Compound & Space group & Method & Theoretical band gap [eV] \\
\hline
SrRh$_2$Ga$_3$ & No. 63 & r2SCAN & 0.00 \\